Simulation summary

Within r2SCAN, Tl2CeCu2S4 (C2/m, No. 12) is found to have an effective mass of electrons along the crystallographic b axis of 8.0 m_0.